Simulation summary

When monoclinic Rb₃CmBr₆ (space group P2₁/c, #14) is calculated with r2SCAN+rVV10, the nearest-neighbour distance d(Cm–Br) is 2.85 Å and the closest Rb–Br contact distance is 3.31 Å.

When hexagonal Y(CO₃)F (space group P6̄2m, #189) is calculated with DFT (r2SCAN), the closest C–O contact distance is 1.27 Å and the closest Y–F contact distance is 2.22 Å.

We ran DFT (r2SCAN) on tetragonal Ca₅AgZn₂ (space group I4/mcm, #140) and found that its minimum Zn–Zn interatomic distance is 2.55 Å, its closest Ca–Zn contact distance is 3.13 Å and its closest Ca–Ag contact distance is 3.30 Å.

We ran r2SCAN+rVV10 on trigonal Cs₃AcV₂S₈ (space group P3̄m1, #164) and found that its closest V–S contact distance is 2.06 Å, its closest Ac–S contact distance is 2.91 Å and its closest Cs–S contact distance is 3.44 Å.

We ran DFT (r2SCAN) on cubic TiTcRhGe (space group F4̄3m, #216) and found that its closest Tc–Ge contact distance is 2.63 Å, its closest Ti–Rh contact distance is 2.63 Å and its closest Ti–Tc contact distance is 2.63 Å.

We ran r2SCAN+rVV10 on monoclinic UAsSe₄ (space group P2/m, #10) and found that its closest As–Se contact distance is 2.70 Å and its closest U–Se contact distance is 2.71 Å.

We ran DFT (r2SCAN) on tetragonal Nd₄Si₂O₇Se₃ (space group I4₁/amd, #141) and found that its closest Si–O contact distance is 1.63 Å, its closest Nd–O contact distance is 2.39 Å and its closest Nd–Se contact distance is 2.95 Å.

When orthorhombic K₄ZnBi₂ (space group C222₁, #20) is calculated with r2SCAN+rVV10, the closest Zn–Bi contact distance is 2.55 Å, the closest K–Bi contact distance is 3.49 Å and the closest K–Zn contact distance is 3.52 Å.

We ran DFT (r2SCAN) on monoclinic Y₂Ti₃Si₄ (space group P2₁/c, #14) and found that its minimum Si–Si interatomic distance is 2.49 Å, its closest Ti–Si contact distance is 2.56 Å and its closest Y–Si contact distance is 2.84 Å.

When rhombohedral CmAt₂ (space group R3m, #160) is calculated with r2SCAN+rVV10, the nearest-neighbour distance d(Cm–At) is 3.25 Å.

When monoclinic CsBiCuBr₅ (space group C2/c, #15) is calculated with r2SCAN+rVV10, the closest Cu–Br contact distance is 2.41 Å, the closest Bi–Br contact distance is 2.82 Å and the closest Cs–Br contact distance is 3.48 Å.

We ran r2SCAN+U on monoclinic LaMnF₅ (space group C2/c, #15) and found that its closest Mn–F contact distance is 2.06 Å and its closest La–F contact distance is 2.28 Å.

When monoclinic BaMn₂(PO₄)₂ (space group C2, #5) is calculated with r2SCAN+U, the closest P–O contact distance is 1.53 Å, the closest Mn–O contact distance is 2.05 Å and the closest Ba–O contact distance is 2.72 Å.

When RaSi7P10 (space group P1) is calculated with DFT (r2SCAN), the closest Si–P contact distance is 2.19 Å and the closest Ra–P contact distance is 3.46 Å.

When Ba2HOBr (space group P3m1) is calculated with r2SCAN+rVV10, the closest Ba–O contact distance is 2.43 Å, the closest Ba–H contact distance is 2.56 Å and the closest Ba–Br contact distance is 3.38 Å.

When trigonal CaSi(PO₄)₂ (space group P3̄, #147) is calculated with DFT (r2SCAN), the closest P–O contact distance is 1.50 Å, the closest Si–O contact distance is 1.76 Å and the closest Ca–O contact distance is 2.71 Å.

We ran r2SCAN+rVV10 on orthorhombic Rb₂MgBr₃Cl (space group Immm, #71) and found that its closest Mg–Cl contact distance is 2.49 Å, its closest Mg–Br contact distance is 2.63 Å and its closest Rb–Br contact distance is 3.39 Å.

When tetragonal Sr₅Zn₄Ga (space group P4/mmm, #123) is calculated with DFT (r2SCAN), the closest Sr–Zn contact distance is 3.35 Å and the closest Sr–Ga contact distance is 3.36 Å.

We ran DFT (r2SCAN) on tetragonal Ca₅Cu₂Sn (space group I4/mcm, #140) and found that its minimum Cu–Cu interatomic distance is 2.37 Å, its closest Ca–Cu contact distance is 3.09 Å and its closest Ca–Sn contact distance is 3.32 Å.

We ran r2SCAN+rVV10 on trigonal NaPbLaBr₆ (space group P3̄1c, #163) and found that its closest Na–Br contact distance is 2.92 Å, its closest La–Br contact distance is 2.94 Å and its closest Pb–Br contact distance is 3.02 Å.

When Li2(O2)Br2 (space group C2/m) is calculated with r2SCAN+rVV10, the minimum O–O interatomic distance is 1.21 Å and the closest Li–Br contact distance is 2.61 Å.

We ran r2SCAN+rVV10 on C28H34 (space group P-1) and found that its closest C–H contact distance is 1.08 Å and its minimum C–C interatomic distance is 1.39 Å.

When trigonal VMnCAs (space group P3̄m1, #164) is calculated with DFT (r2SCAN), the closest V–C contact distance is 2.07 Å, the closest Mn–C contact distance is 2.08 Å and the closest V–As contact distance is 2.53 Å.

When monoclinic Li₃BiZn₂O₆ (space group C2/m, #12) is calculated with DFT (r2SCAN), the closest Bi–O contact distance is 2.10 Å, the closest Zn–O contact distance is 2.12 Å and the closest Li–O contact distance is 2.14 Å.